Compound & Case & Method & Remark & Energy of the transition state relative to the gas-phase reactant [eV] \\
\hline
the reaction CH3OH* → CH3* + OH* on Mo(110) precovered with 1.8 CH2CHCHCH2 per nm² & 1.12 nm² cell & r2SCAN+rVV10//rev-vdW-DF2 & the same calculation in rev-vdW-DF2 missed its lab check on clean surfaces' barriers; the layer has a lower arrangement that the search missed; any barrier to entering the layer is left out & 0.15 \\
splitting of surface-bound CH3CH(CH3)OH into surface-bound CH3C(CH3)OH and one hydrogen adatom on ruthenium (0001) precovered with methylcyclopentadienyl at an areal density of 1.9 nm⁻² & periodic surface cell of 1.59 square nanometres & optB88-vdW//rev-vdW-DF2 & the same calculation in rev-vdW-DF2 missed its lab check on clean surfaces' barriers; any barrier to entering the layer is left out & 0.12 \\